{"formula": "Cd3Te2S", "sg": "P3m1", "xc": "AMSET without the carriers' screening of phonons (r²SCAN's bands fitted to HSE06's, with spin-orbit coupling)", "AMSET electron drift mobility at T = 900 K [cm²/Vs]": 80, "n-type PF_max at 900 K calculated with AMSET [μW/(cm K²)]": 4.3, "AMSET-predicted Seebeck coefficient α at 900 K for 10¹⁹ cm⁻³ electron doping [uV/K]": -198, "maximum n-type thermoelectric figure of merit at 900 K for an assumed κ_L": 0.31, "μ_e (AMSET, 900 K, second-best axis) [cm²/Vs]": 78, "1/τ_POP (electrons, pure crystal, 900 K) [per ps]": 121.1}
{"formula": "2H-SnS2", "sg": "P-3m1", "xc": "AMSET without the carriers' screening of phonons (r²SCAN's bands fitted to HSE06's, with spin-orbit coupling)", "AMSET electron drift mobility at T = 900 K [cm²/Vs]": 13, "n-type PF_max at 900 K calculated with AMSET [μW/(cm K²)]": 20.4, "AMSET-predicted Seebeck coefficient α at 900 K for 10¹⁹ cm⁻³ electron doping [uV/K]": -478, "maximum n-type thermoelectric figure of merit at 900 K for an assumed κ_L": 1.07, "μ_e (AMSET, 900 K, second-best axis) [cm²/Vs]": 16, "1/τ_POP (electrons, pure crystal, 900 K) [per ps]": 249.1}
{"formula": "BiGa2Se4", "sg": "P4/nnc", "xc": "AMSET without the carriers' screening of phonons (r²SCAN's bands fitted to HSE06's, with spin-orbit coupling)", "AMSET electron drift mobility at T = 900 K [cm²/Vs]": 1, "n-type PF_max at 900 K calculated with AMSET [μW/(cm K²)]": 1.1, "AMSET-predicted Seebeck coefficient α at 900 K for 10¹⁹ cm⁻³ electron doping [uV/K]": -514, "maximum n-type thermoelectric figure of merit at 900 K for an assumed κ_L": 0.10, "μ_e (AMSET, 900 K, second-best axis) [cm²/Vs]": 1, "1/τ_POP (electrons, pure crystal, 900 K) [per ps]": 560.8}
{"formula": "Zn2InPN4", "sg": "Pmn21", "xc": "AMSET without the carriers' screening of phonons (r²SCAN's bands fitted to HSE06's, with spin-orbit coupling)", "AMSET electron drift mobility at T = 900 K [cm²/Vs]": 31, "n-type PF_max at 900 K calculated with AMSET [μW/(cm K²)]": 4.0, "AMSET-predicted Seebeck coefficient α at 900 K for 10¹⁹ cm⁻³ electron doping [uV/K]": -263, "maximum n-type thermoelectric figure of merit at 900 K for an assumed κ_L": 0.29, "μ_e (AMSET, 900 K, second-best axis) [cm²/Vs]": 30, "1/τ_POP (electrons, pure crystal, 900 K) [per ps]": 169.4}
{"formula": "kyawthuite (BiSbO4)", "sg": "C2/c", "xc": "AMSET without the carriers' screening of phonons (r²SCAN's bands fitted to HSE06's, with spin-orbit coupling)", "AMSET electron drift mobility at T = 900 K [cm²/Vs]": 3, "n-type PF_max at 900 K calculated with AMSET [μW/(cm K²)]": 3.0, "AMSET-predicted Seebeck coefficient α at 900 K for 10¹⁹ cm⁻³ electron doping [uV/K]": -434, "maximum n-type thermoelectric figure of merit at 900 K for an assumed κ_L": 0.23, "μ_e (AMSET, 900 K, second-best axis) [cm²/Vs]": 3, "1/τ_POP (electrons, pure crystal, 900 K) [per ps]": 627.8}
{"formula": "WTeSe", "sg": "P-3m1", "xc": "AMSET without the carriers' screening of phonons (r²SCAN's bands fitted to HSE06's, with spin-orbit coupling)", "AMSET electron drift mobility at T = 900 K [cm²/Vs]": 80, "n-type PF_max at 900 K calculated with AMSET [μW/(cm K²)]": 84.4, "AMSET-predicted Seebeck coefficient α at 900 K for 10¹⁹ cm⁻³ electron doping [uV/K]": -539, "maximum n-type thermoelectric figure of merit at 900 K for an assumed κ_L": 3.16, "μ_e (AMSET, 900 K, second-best axis) [cm²/Vs]": 90, "1/τ_POP (electrons, pure crystal, 900 K) [per ps]": 16.6}
{"formula": "CaGa4O7", "sg": "C2/c", "xc": "AMSET without the carriers' screening of phonons (r²SCAN's bands fitted to HSE06's, with spin-orbit coupling)", "AMSET electron drift mobility at T = 900 K [cm²/Vs]": 7, "n-type PF_max at 900 K calculated with AMSET [μW/(cm K²)]": 2.0, "AMSET-predicted Seebeck coefficient α at 900 K for 10¹⁹ cm⁻³ electron doping [uV/K]": -305, "maximum n-type thermoelectric figure of merit at 900 K for an assumed κ_L": 0.15, "μ_e (AMSET, 900 K, second-best axis) [cm²/Vs]": 7, "1/τ_POP (electrons, pure crystal, 900 K) [per ps]": 588.7}